Calculated properties

HSE06 on r2SCAN geometries predicts that an O atom (bonded to 2 Ga and 1 Zn; 2.93 Å from the defect) at an O vacancy (charge 0; the missing O was bonded to 2 Ga and 1 Zn; nearest metals Zn at 1.5 Å, Ga at 1.6 Å, Ga at 2.5 Å, Zn at 3.0 Å and Ga at 3.3 Å) in amorphous gallium zinc oxide with an atomic Ga:Zn ratio of 1:1 (remark: such values missed their lab check; a learned potential made the glass) has a ¹⁷O NMR quadrupolar coupling parameter C_Q of 6.27 MHz.
LAK on r2SCAN geometries predicts that an O atom (bonded to 2 In and 1 Ga; 3.76 Å from the defect) at interstitial H (charge -1; as H on metal; nearest metals In at 1.8 Å, In at 3.0 Å, Ga at 3.1 Å, Ga at 3.2 Å and Ga at 3.2 Å) in amorphous In-Ga-Zn oxide (In:Ga:Zn = 1:4:1) (remark: such values missed their lab check; a learned potential made the glass; usually not the lowest form at this charge; includes a lasting rearrangement of the glass) has a ¹⁷O NMR quadrupolar coupling parameter C_Q of 4.08 MHz.
HSE06 on r2SCAN geometries predicts that an O atom (bonded to 2 In and 1 Zn; 2.53 Å from the defect) at an O vacancy holding two H (charge 0; as two H on metals; the missing O was bonded to 1 In, 1 Ga and 2 Zn; nearest metals Ga at 1.6 Å, Zn at 1.9 Å, In at 2.5 Å, Zn at 2.7 Å and Zn at 3.4 Å) in amorphous In-Ga-Zn oxide (In:Ga:Zn = 4:2:3) (remark: such values missed their lab check; a learned potential made the glass) has a ¹⁷O NMR quadrupolar coupling parameter C_Q of 4.84 MHz.
r²SCAN gives an O atom (bonded to 2 Ga and 1 Zn; 3.38 Å from the defect) at interstitial H (charge +1; as a hydroxyl; nearest metals Ga at 2.3 Å, Ga at 2.4 Å, Ga at 2.7 Å, Ga at 2.9 Å and Ga at 3.0 Å) in amorphous Ga-Zn oxide (Ga:Zn = 5:1) (remark: such values missed their lab check; a learned potential made the glass; the sign means little, as η is near 1) a ¹⁷O NMR quadrupolar coupling parameter C_Q of -4.75 MHz and an asymmetry ηQ of the quadrupole coupling tensor of 0.93.
r²SCAN gives an O atom (bonded to 1 In and 2 Zn; 2.73 Å from the defect) at an O vacancy holding two H (charge 0; as two H on metals; the missing O was bonded to 2 In and 2 Zn; nearest metals Zn at 1.9 Å, In at 2.4 Å, Zn at 2.6 Å, In at 2.8 Å and Zn at 3.0 Å) in amorphous In-Zn oxide (In:Zn = 1:2) (remark: such values missed their lab check; a learned potential made the glass) a ¹⁷O NMR quadrupolar coupling parameter C_Q of 3.60 MHz and an asymmetry ηQ of the quadrupole coupling tensor of 0.28.
HSE06 on r2SCAN geometries predicts that an O atom (bonded to 1 In, 1 Ga and 1 Zn; 3.59 Å from the defect) at an O vacancy with one H 2.7 Å away (charge -1; as H on metal; the missing O was bonded to 4 In; the metals nearest to the vacant site are In at 1.9 Å, In at 2.3 Å, In at 2.6 Å, In at 2.7 Å and In at 2.8 Å) in a-In–Ga–Zn–O with cation ratio In:Ga:Zn = 3:1:1 (remark: such values missed their lab check; a learned potential made the glass; it may ionize in a larger cell; metals trap two of the electrons, and in HSE06 such forms are almost never as stable as charge +1) has a ¹⁷O NMR quadrupolar coupling parameter C_Q of 5.52 MHz.
r²SCAN gives an O atom (bonded to 1 Ga and 3 Zn; 2.87 Å from the defect) at interstitial H (charge -1; as H on metal; nearest metals Zn at 1.7 Å, Zn at 1.7 Å, Ga at 2.9 Å, Zn at 3.2 Å and Zn at 3.2 Å) in amorphous gallium zinc oxide with an atomic Ga:Zn ratio of 1:5 (remark: such values missed their lab check; a learned potential made the glass; usually not the lowest form at this charge) a ¹⁷O NMR quadrupolar coupling parameter C_Q of 1.56 MHz and an asymmetry ηQ of the quadrupole coupling tensor of 0.81.
HSE06 on r2SCAN geometries predicts that an O atom (bonded to 2 In and 1 Ga; to 3 In and 1 Ga without the defect; 3.66 Å from the defect) at interstitial H (charge -1; as a hydroxyl; nearest metals Ga at 2.5 Å, Ga at 2.6 Å, In at 2.7 Å, In at 3.2 Å and Ga at 3.2 Å) in amorphous indium gallium oxide with an atomic In:Ga ratio of 1:2 (remark: such values missed their lab check; a learned potential made the glass; metals trap two of the electrons, and in HSE06 such forms are almost never as stable as charge +1) has a ¹⁷O NMR quadrupolar coupling parameter C_Q of 5.70 MHz.
LAK on r2SCAN geometries predicts that an O atom (bonded to 4 In; 3.59 Å from the defect) at an O vacancy holding two H (charge +2; as one H on metal and a hydroxyl; the missing O was bonded to 3 In; nearest metals In at 1.9 Å, In at 2.2 Å, In at 2.7 Å, In at 3.1 Å and In at 3.3 Å) in amorphous indium zinc oxide with an atomic In:Zn ratio of 5:1 (remark: such values missed their lab check; a learned potential made the glass) has a ¹⁷O NMR quadrupolar coupling parameter C_Q of 3.19 MHz.
HSE06 on r2SCAN geometries gives an O atom (bonded to 4 Zn at 1.89 to 2.21 Å) in amorphous In-Zn oxide (In:Zn = 1:3) (defect-free, quenched sample 6) (remark: such values missed their lab check; a learned potential made the glass) a ¹⁷O NMR quadrupolar coupling parameter C_Q of 3.20 MHz.
LAK on r2SCAN geometries gives an O atom (bonded to 1 Ga and 3 Zn; 3.61 Å from the defect) at interstitial H (charge +1; as a hydroxyl; nearest metals Zn at 2.4 Å, Zn at 2.5 Å, Ga at 2.6 Å, Zn at 2.7 Å and Ga at 3.4 Å) in amorphous Ga-Zn oxide (Ga:Zn = 1:2) (remark: such values missed their lab check; a learned potential made the glass; includes a lasting rearrangement of the glass; the sign means little, as η is near 1) a ¹⁷O NMR quadrupolar coupling parameter C_Q of 2.39 MHz.
HSE06 on r2SCAN geometries gives an O atom (bonded to 2 Ga and 1 Zn; 3.93 Å from the defect) at an O vacancy holding one H (charge -1; as H on metal; the missing O was bonded to 2 Ga and 1 Zn; nearest metals Ga at 1.6 Å, Zn at 1.7 Å, Ga at 1.9 Å, Ga at 2.9 Å and Zn at 3.4 Å) in a-In–Ga–Zn–O with cation ratio In:Ga:Zn = 1:3:2 (remark: such values missed their lab check; a learned potential made the glass; it may ionize in a larger cell; metals trap two of the electrons, and in HSE06 such forms are almost never as stable as charge +1; the sign means little, as η is near 1) a ¹⁷O NMR quadrupolar coupling parameter C_Q of -4.72 MHz.
r²SCAN predicts that an O atom (bonded to 2 In and 1 Ga at 1.91 to 2.10 Å) in amorphous indium gallium oxide with an atomic In:Ga ratio of 3:1 (quenched structure 5, no defects) (remark: such values missed their lab check; a learned potential made the glass) has a ¹⁷O NMR quadrupolar coupling parameter C_Q of 4.55 MHz and an asymmetry ηQ of the quadrupole coupling tensor of 0.33.
HSE06 on r2SCAN geometries predicts that an O atom (bonded to 1 In and 3 Zn at 1.96 to 2.22 Å) in a-In–Ga–Zn–O with cation ratio In:Ga:Zn = 1:1:2 (quenched structure 7, no defects) (remark: such values missed their lab check; a learned potential made the glass) has a ¹⁷O NMR quadrupolar coupling parameter C_Q of 2.65 MHz.
r²SCAN predicts that an O atom (bonded to 1 In, 2 Ga and 1 Zn; 2.92 Å from the defect) at an O vacancy holding two H (charge +2; as one H on metal and a hydroxyl; the missing O was bonded to 1 In, 1 Ga and 1 Zn; nearest metals Zn at 1.9 Å, Ga at 2.1 Å, In at 2.9 Å, Ga at 3.3 Å and Ga at 3.3 Å) in amorphous In-Ga-Zn oxide (In:Ga:Zn = 1:2:1) (remark: such values missed their lab check; a learned potential made the glass; the sign means little, as η is near 1) has a ¹⁷O NMR quadrupolar coupling parameter C_Q of -2.56 MHz and an asymmetry ηQ of the quadrupole coupling tensor of 0.99.
LAK on r2SCAN geometries gives an O atom (bonded to 2 In and 1 Zn; to 3 In and 1 Zn without the defect; 3.69 Å from the defect) at an O vacancy holding one H (charge -1; as H on metal; the missing O was bonded to 2 In and 2 Zn; nearest metals In at 1.7 Å, Zn at 1.9 Å, In at 2.1 Å, Zn at 2.4 Å and Ga at 3.4 Å) in amorphous InGaZnO4 quenched at 3 K/ps (remark: such values missed their lab check; a learned potential made the glass; it may ionize in a larger cell; metals trap two of the electrons, and in HSE06 such forms are almost never as stable as charge +1) a ¹⁷O NMR quadrupolar coupling parameter C_Q of 4.36 MHz.
LAK on r2SCAN geometries predicts that an O atom (bonded to 4 In; 2.71 Å from the defect) at an O vacancy (charge +2; the missing O was bonded to 4 In; nearest metals In at 2.2 Å, In at 2.5 Å, In at 2.5 Å, In at 2.6 Å and In at 3.1 Å) in amorphous In-Ga-Zn oxide (In:Ga:Zn = 4:1:1) (remark: such values missed their lab check; a learned potential made the glass) has a ¹⁷O NMR quadrupolar coupling parameter C_Q of 2.93 MHz.
HSE06 on r2SCAN geometries predicts that an O atom (bonded to 2 In and 1 Ga; 2.61 Å from the defect) at an O vacancy holding one H (charge -1; as H on metal; the missing O was bonded to 2 In and 2 Ga; nearest metals In at 1.6 Å, In at 2.1 Å, Ga at 2.2 Å, Ga at 2.3 Å and Zn at 3.4 Å) in a-In–Ga–Zn–O with cation ratio In:Ga:Zn = 2:3:1 (remark: such values missed their lab check; a learned potential made the glass; metals trap two of the electrons, and in HSE06 such forms are almost never as stable as charge +1) has a ¹⁷O NMR quadrupolar coupling parameter C_Q of 4.45 MHz.
LAK on r2SCAN geometries predicts that an O atom (bonded to 3 In and 1 Ga; 2.87 Å from the defect) at an O vacancy with one H 4.3 Å away (charge -1; as H on metal; the missing O was bonded to 2 In and 1 Ga; the metals nearest to the vacant site are In at 1.8 Å, In at 2.0 Å, In at 2.2 Å, In at 2.3 Å and In at 3.8 Å) in amorphous indium gallium oxide with an atomic In:Ga ratio of 2:1 (remark: such values missed their lab check; a learned potential made the glass; it may ionize in a larger cell; metals trap two of the electrons, and in HSE06 such forms are almost never as stable as charge +1) has a ¹⁷O NMR quadrupolar coupling parameter C_Q of 3.71 MHz.
r²SCAN gives an O atom (bonded to 3 Ga at 1.87 to 1.91 Å) (the lower in coupling of 2 such) in amorphous Ga2O3 (defect-free, quenched sample 7) (remark: such values missed their lab check; a learned potential made the glass) a ¹⁷O NMR quadrupolar coupling parameter C_Q of 6.27 MHz and an asymmetry ηQ of the quadrupole coupling tensor of 0.43.
r²SCAN gives an O atom (bonded to 3 In and 1 Zn; 3.25 Å from the defect) at an O vacancy holding two H (charge 0; as two H on metals; the missing O was bonded to 2 In and 1 Ga; nearest metals In at 1.8 Å, In at 2.1 Å, Ga at 2.9 Å, In at 3.2 Å and In at 3.5 Å) in amorphous In-Ga-Zn oxide (In:Ga:Zn = 10:1:1) (remark: such values missed their lab check; a learned potential made the glass) a ¹⁷O NMR quadrupolar coupling parameter C_Q of -1.90 MHz and an asymmetry ηQ of the quadrupole coupling tensor of 0.47.
LAK on r2SCAN geometries predicts that an O atom (bonded to 1 Ga and 2 Zn; 2.75 Å from the defect) at interstitial H (charge -1; as H on metal; nearest metals Ga at 1.6 Å, Ga at 2.7 Å, Zn at 3.0 Å, Zn at 3.0 Å and Ga at 3.1 Å) in amorphous gallium zinc oxide with an atomic Ga:Zn ratio of 2:1 (remark: such values missed their lab check; a learned potential made the glass; usually not the lowest form at this charge) has a ¹⁷O NMR quadrupolar coupling parameter C_Q of 4.75 MHz.
HSE06 on r2SCAN geometries predicts that an O atom (bonded to 1 In and 2 Ga; 3.62 Å from the defect) at an O vacancy (charge +2; the missing O was bonded to 2 Ga; nearest metals Ga at 2.7 Å, Ga at 2.7 Å, Ga at 2.9 Å, Ga at 2.9 Å and Ga at 3.4 Å) in amorphous indium gallium oxide with an atomic In:Ga ratio of 1:5 (remark: such values missed their lab check; a learned potential made the glass; includes a lasting rearrangement of the glass) has a ¹⁷O NMR quadrupolar coupling parameter C_Q of 6.27 MHz.
r²SCAN gives an O atom (bonded to 2 In and 2 Ga at 1.93 to 2.39 Å) in amorphous In-Ga oxide (In:Ga = 1:1) (defect-free, quenched sample 6) (remark: such values missed their lab check; a learned potential made the glass) a ¹⁷O NMR quadrupolar coupling parameter C_Q of -2.93 MHz and an asymmetry ηQ of the quadrupole coupling tensor of 0.47.
HSE06 on r2SCAN geometries gives an O atom (bonded to 1 In and 3 Zn at 1.89 to 2.14 Å) in amorphous indium zinc oxide with an atomic In:Zn ratio of 1:1 (quenched structure 7, no defects) (remark: such values missed their lab check; a learned potential made the glass) a ¹⁷O NMR quadrupolar coupling parameter C_Q of -2.47 MHz.
r²SCAN predicts that an O atom (bonded to 1 In, 2 Ga and 1 Zn; 3.32 Å from the defect) at an O vacancy (charge 0; the missing O was bonded to 2 Ga and 2 Zn; nearest metals Ga at 1.5 Å, Zn at 1.6 Å, Zn at 2.3 Å, Ga at 2.7 Å and Ga at 3.5 Å) in a-In–Ga–Zn–O with cation ratio In:Ga:Zn = 1:3:6 (remark: such values missed their lab check; a learned potential made the glass) has a ¹⁷O NMR quadrupolar coupling parameter C_Q of -1.36 MHz and an asymmetry ηQ of the quadrupole coupling tensor of 0.40.
r²SCAN predicts that an O atom (bonded to 1 In and 2 Zn; 3.81 Å from the defect) at interstitial H (charge -1; as a hydroxyl; nearest metals Ga at 2.4 Å, Ga at 2.5 Å, Zn at 2.5 Å, In at 2.7 Å and In at 2.7 Å) in a-In–Ga–Zn–O with cation ratio In:Ga:Zn = 3:2:1 (remark: such values missed their lab check; a learned potential made the glass; it may ionize in a larger cell; metals trap two of the electrons, and in HSE06 such forms are almost never as stable as charge +1) has a ¹⁷O NMR quadrupolar coupling parameter C_Q of 4.68 MHz and an asymmetry ηQ of the quadrupole coupling tensor of 0.49.
r²SCAN predicts that an O atom (bonded to 4 Zn; 3.34 Å from the defect) at an O vacancy (charge +2; the missing O was bonded to 3 In and 1 Zn; nearest metals Zn at 2.1 Å, In at 2.4 Å, In at 2.5 Å, In at 3.0 Å and Zn at 3.7 Å) in amorphous In-Zn oxide (In:Zn = 2:1) (remark: such values missed their lab check; a learned potential made the glass; includes a lasting rearrangement of the glass) has a ¹⁷O NMR quadrupolar coupling parameter C_Q of 1.72 MHz and an asymmetry ηQ of the quadrupole coupling tensor of 0.77.
r²SCAN predicts that an O atom (bonded to 2 In, 1 Ga and 1 Zn; 3.35 Å from the defect) at interstitial H (charge -1; as H on metal; nearest metals Zn at 1.7 Å, In at 1.9 Å, Zn at 2.6 Å, In at 3.2 Å and In at 3.3 Å) in a-In–Ga–Zn–O with cation ratio In:Ga:Zn = 5:1:3 (remark: such values missed their lab check; a learned potential made the glass; usually not the lowest form at this charge; includes a lasting rearrangement of the glass) has a ¹⁷O NMR quadrupolar coupling parameter C_Q of 3.51 MHz and an asymmetry ηQ of the quadrupole coupling tensor of 0.30.
HSE06 on r2SCAN geometries predicts that an O atom (bonded to 1 In and 3 Zn; 3.82 Å from the defect) at interstitial H (charge +1; as a hydroxyl; nearest metals Zn at 2.4 Å, In at 2.5 Å, In at 2.6 Å, In at 2.7 Å and In at 3.0 Å) in a-In–Ga–Zn–O with cation ratio In:Ga:Zn = 5:1:6 (remark: such values missed their lab check; a learned potential made the glass; the structure isn't a minimum in HSE06) has a ¹⁷O NMR quadrupolar coupling parameter C_Q of 2.53 MHz.
r²SCAN gives an O atom (bonded to 2 Ga and 2 Zn; to 1 In, 1 Ga and 2 Zn without the defect; 2.49 Å from the defect) at an O vacancy (charge 0; the missing O was bonded to 2 Ga and 1 Zn; nearest metals Ga at 1.3 Å, Zn at 1.9 Å, Ga at 2.7 Å, Zn at 2.8 Å and In at 3.4 Å) in a-In–Ga–Zn–O with cation ratio In:Ga:Zn = 2:1:2 (remark: such values missed their lab check; a learned potential made the glass; includes a lasting rearrangement of the glass) a ¹⁷O NMR quadrupolar coupling parameter C_Q of 3.63 MHz and an asymmetry ηQ of the quadrupole coupling tensor of 0.40.
r²SCAN gives an O atom (bonded to 4 Zn; 3.63 Å from the defect) at an O vacancy (charge +2; the missing O was bonded to 1 Ga and 3 Zn; nearest metals Ga at 1.8 Å, Zn at 2.0 Å, Zn at 2.3 Å, Zn at 2.5 Å and Ga at 2.9 Å) in a-In–Ga–Zn–O with cation ratio In:Ga:Zn = 1:1:4 (remark: such values missed their lab check; a learned potential made the glass) a ¹⁷O NMR quadrupolar coupling parameter C_Q of 2.20 MHz and an asymmetry ηQ of the quadrupole coupling tensor of 0.48.